rVV10 predicts that a 2D sheet of orthorhombic Bi₂Se₃ (2 layers) has a conduction band minimum below the vacuum level of 4.60 eV.